[optB86b-vdW] antiparallel bilayer of H-WTe2 on PtS2 midway between AbC AcA and AbC BaB stacking, stacking written from the bottom layer up, anion sites capitalized, lattice mismatch fully accommodated by strain (remark: not checked against measurements; sensitive to the choice of valence shells): energy relative to AbC AcA stacking = 37.20 meV per unit cell, van der Waals gap (distance between facing atomic planes) = 3.249 Å